Computed values

CaTl2I4 (space group C2/m), -3.6% uniaxial strain along [010] | HISS | calculated Eg^dir: 3.838 eV
Cs2PtF4Cl2 (space group No. 139), +1% uniaxial strain along [001] | WC | calculated Eg^dir: 1.784 eV
RhAsS (space group P213) | hybrid DFT (HSE06) | calculated Eg^dir: 2.278 eV
SrB2ZrS3O3 (space group No. 1) | hybrid DFT (HSE06) | calculated Eg^dir: 3.488 eV | VRH shear modulus G: 30.07 GPa | Hill-averaged Young's modulus: 76.92 GPa | ν_VRH: 0.279 | longitudinal wave velocity of the polycrystalline aggregate: 5.358 km/s | transverse sound velocity vt of the polycrystalline aggregate: 2.966 km/s